Calculations on three-step thermal Mo ALD (Mo(acac)3 → O₃ → H₂) on Mo(110) (doses: 10 Pa for 2 s then 100 Pa for 10 s then 100 Pa for 10 s, with 5 s purges, acac: acetylacetonate) with a mean-field microkinetic model on r2SCAN+rVV10//rev-vdW-DF2 (worse than guessing on published processes) (remark: this model missed its lab check; the precursor already loosens a ligand as it lands; the model has no sink for the precursor's carbon, so any that stays limits growth; saturation is unsure, as dense layers rebuild the surface; no growth of Mo, with solid MoO2 favoured; that may be false, as this functional puts deposition too far uphill) yield a net Mo deposition per ALD cycle at 100 °C of 0.00 atoms/nm², a net Mo deposition per ALD cycle at 200 °C of 0.00 atoms/nm² and a net Mo deposition per ALD cycle at 300 °C of 0.00 atoms/nm².